Q: What does harmonic transition-state theory on RPBE//rev-vdW-DF2 give for the reaction RuH2(PF3)4* → RuH2(PF3)3* + PF3* on Al-terminated RuAl(100) precovered with 13.6 H per nm² (1.61 nm² cell) (remark: an adsorbed state may be short-lived; it may split as it lands; only an estimate, as no saddle converged; may be too fast, as any rise to the separated fragments isn't counted)?
A: The lg(k_fwd/s⁻¹) at 200 °C is 3.6, the lg(k_fwd/s⁻¹) at 300 °C is 5.5 and the lg(k_fwd/s⁻¹) at 400 °C is 6.8.